Calculated properties

1. (0001)-oriented Ba3CrN3 surface (space group P63/m), slab thickness = 10.8 Å: WC theoretical band-gap energy 0.39 eV
2. K3TcC4N4O2 (space group P-1), neutral K vacancy (4-fold site), 28-atom supercell: DFT (PBEsol) total spin moment per cell 1 Bohr magnetons, maximum local spin moment 0.214 Bohr magnetons
3. (11-20)-oriented Sr2PtAl surface (space group R3m), slab thickness = 10.8 Å: r2SCAN+SOC D(E) averaged from about 0.2 eV below to about 0.2 eV above E_F 0.749 states/eV per atom
4. (001)-oriented K2Na2ThO4 surface (space group C2/m), slab thickness = 14.2 Å: r2SCAN meta-GGA ionization potential 2.80 eV